Calculated properties

compound  space group  case  functional  remark  result
hexagonal Al3Y  P6_3/mmc, hexagonal  Al excess of 0.2 at.%  RPBE + transition-state theory with r2SCAN vibrations  the same calculation in r2SCAN missed its lab check on diffusion in compounds; a lower path may exist  Arrhenius activation energy of the c-axis mass-transport diffusion coefficient of Y (not the tracer coefficient) at 300 °C 3.18 eV; base-10 logarithm of the net-transport diffusion coefficient of yttrium along [001], as distinct from its tracer value, in cm²/s at 100 °C -45.1; base-10 logarithm of the net-transport diffusion coefficient of yttrium along [001], as distinct from its tracer value, in cm²/s at 300 °C -30.0; base-10 logarithm of the net-transport diffusion coefficient of yttrium along [001], as distinct from its tracer value, in cm²/s at 400 °C -25.9
orthorhombic YSi  Cmcm, orthorhombic  ideal stoichiometry  RPBE + transition-state theory with r2SCAN vibrations  the same calculation in r2SCAN missed its lab check on diffusion in compounds; a lower path may exist  local Arrhenius slope at 300 °C, as an activation energy, of the net-transport (not tracer) diffusivity of Y in the b direction 4.39 eV; log₁₀ of the b-axis Y diffusivity for net mass transport (not the tracer diffusivity) in cm²/s at 100 °C -58.8; log₁₀ of the b-axis Y diffusivity for net mass transport (not the tracer diffusivity) in cm²/s at 300 °C -38.1; log₁₀ of the b-axis Y diffusivity for net mass transport (not the tracer diffusivity) in cm²/s at 400 °C -32.3